Simulation summary

We ran rev-vdW-DF2 on Ag_Rh (site 1 of 2) in RhNb in Pmma (on 1 of 12 sublattice sites) and found that its density of states within about 0.4 eV of the Fermi level is 0.875 states/eV per atom.
When neutral Va_F (site 3 of 3) in AgMg2F5 in Cmcm (48-site supercell, all Δμ = 0 relative to the elemental phases) is calculated with DFT (PBEsol), the formation energy is 4.70 eV.
We ran DFT (PBEsol) on Pd substituting for Ir in VIrAl2 in Fm-3m (1 in 8) and found that its substitution energy is 0.30 eV.
We ran PET-OMat-S (machine-learned potential) on LaInAl in P-6m2 and found that its volume is 26.3 Å³/atom.
We ran HSE06 hybrid DFT on PrKS2 in R-3m and found that its density of states within about 0.2 eV of the Fermi level is 0.636 states/eV per atom, its spin polarisation near the Fermi level is 100 % and its largest spin moment on one atom is 2.027 μB.
We ran DFT-LDA on a sheet of rhombohedral Bi2Te3 in R-3m (3 layers) and found that its ionization energy is 5.26 eV. When Bi2Te3 (R-3m) is measured, the ionisation energy is 5.3 eV (photoemission threshold).
We ran BEEF-vdW on AgZn7Ga4 in P-3m1 and found that its density of states within about 0.4 eV of the Fermi level is 0.273 states/eV per atom.
We ran HISS on U4Ir4GaSn in P4/m and found that its net magnetic moment is 0.82 μB/atom.
We ran BEEF-vdW on the (11-20) surface of SrMgAgZn in R3m (9.3 Å film) (remark: doubtful: it includes the strain energy of another functional's geometry) and found that its surface energy is 0.65 J/m2.
We ran PET-OMat-S (machine-learned potential) on the (11-20) surface of CdHg3Te4 in R3m (6.9 Å film) and found that its surface energy is 0.14 J/m2.
When Fe2CoPd in P4/mmm is calculated with DFT (PBEsol), the density of states within about 0.4 eV of the Fermi level is 0.839 states/eV per atom, the spin polarisation near the Fermi level is -61.36 % and the largest spin moment on one atom is 3.013 μB.
We ran HSE12 on the (10-11) surface plane of Ag2CaLi2P2 in R-3m (3.6 Å thick film) and found that its computed band gap is 0.74 eV.
We ran DFT (PBEsol) on the (11-20) surface plane of Ni2Co3Fe2 in R3m (3.7 Å thick film) and found that its work function is 4.43 eV.
We ran DFT (PBEsol) on neutral Al_Pt in Al3PtTi2 in P6_3/mmc (36 atoms per supercell) and found that its mean outward shift of the defect site's first shell of neighbours is 0.070 Å and its largest shift of a host atom is 0.075 Å.
We ran HSE06 hybrid DFT on the (11-20) surface plane of AlGa3As3Sb in R3m (6.1 Å thick film) and found that its surface energy is 0.67 J/m2.
When Lu substituting for Ba in BaCuN in P42/mmc (1 in 8) is calculated with SOGGA, the computed gap between filled and empty levels is 0.000 eV.
When MnCr5 in Cmmm is calculated with RPA@r2SCAN, the formation energy is 0.02 eV/atom.
When a (110)-cut slab of Ir8V (approximately 11 Å thick, {100} in cubic notation, with rhodium replacing the outermost iridium) is calculated with DFT (PBEsol), the work function is 4.95 eV.
When neutral Va_Cu (site 1 of 2) in Cu4Pt3 in R3 (28-atom simulation cell, Pt-rich chemical potentials) is calculated with MACE-MPA-0 (machine-learned potential), the formation energy is 1.04 eV.
We ran r2SCAN meta-GGA on Se substituting for At in a sheet of At (1 in 32) and found that its ionization energy is 5.98 eV.
When CrPd6Sn in P4/mmm is calculated with BLYP, the density of states within about 0.4 eV of the Fermi level is 0.927 states/eV per atom, the spin polarisation near the Fermi level is 43.97 % and the largest spin moment on one atom is 3.043 μB.
We ran HSE06 hybrid DFT on Ti2PbBaO6 in Pmm2 and found that its computed band gap is 3.31 eV.
When Au substituting for Si in Fe3Si in Fm-3m (1 in 8) is calculated with DFT-LDA (remark: doubtful: it includes the strain energy of another functional's geometry), the substitution energy is 3.44 eV.
When Zn2Cd3S3Se2 in Imm2 is calculated with DFT-LDA (remark: doubtful: it includes the strain energy of another functional's geometry), the formation energy is -0.67 eV/atom.
We ran HSE06 hybrid DFT on Hf_Zr in Al4NbZr in F-43m (on 1 of 4 sublattice sites) and found that its density of states within about 0.4 eV of the Fermi level is 0.340 states/eV per atom.
When the (010) surface plane of MoVAs4 in Cm (9.8 Å thick film) is calculated with HSE12s, the density of states within about 0.2 eV of the Fermi level is 0.248 states/eV per atom.
When a (11-20) film of CdInSbSe (about 9 Å thick (on the ordered crystal's own axes)) is calculated with mTASK, the ionization energy is 5.22 eV.
When the (001) surface plane of BeCsF3 in P2_12_12_1 (12.9 Å thick film) is calculated with HISS, the computed smallest direct gap is 9.266 eV.
When Ga substituting for Cu in chalcopyrite CuBSe2 in I-42d (1 in 8) is calculated with HSE06 hybrid DFT (remark: doubtful), the net spin moment of the cell is 0.250 μB and the largest spin moment on one atom is 0.059 μB.
When neutral Co_Sc in NiCo2ScC in P4/mmm (30-site supercell, all Δμ = 0 relative to the elemental phases) is calculated with SOGGA (remark: doubtful: it includes the strain energy of another functional's geometry), the formation energy is 3.01 eV.
We ran r2SCAN+rVV10 on a neutral O vacancy (next to 1 Co, 1 Fe and 2 Ni) in CoFeNiO4 in Imma (28-atom cell) and found that its net spin moment of the cell is 34 μB and its largest spin moment on one atom is 3.781 μB.
When the (111) surface plane of InTi3 in Pm-3m (7.1 Å thick film) is calculated with vdW-DF3-opt2, the work function is 4.45 eV.